Simulation summary

## CoSi<sub>2</sub> (cobalt disilicide) (space group Fm-3m), Rh diffusion by exchange with a vacancy, on the Co sublattice, in a pair with one Co vacancy
DFT (r2SCAN) results
remark: not checked against measurements; an upper bound; activation energies built on it missed their lab check
E<sub>m</sub> (3D): 2.44 eV
highest saddle-point energy for solute jumps, relative to the most stable solute–vacancy pair: 1.67 eV